Calculated properties

[SCAN] orthorhombic Cs4Au4I3Br9 [Amm2, orthorhombic] (remark: doubtful: it includes the strain energy of another functional's geometry): formation energy per atom = -1.1 eV atom⁻¹
[r2SCAN-L] RbGeF2Cl [P21/m], (010) surface, 9.0 Å film (remark: doubtful: it includes the strain energy of another functional's geometry): surface energy σ = 0.2 J/m²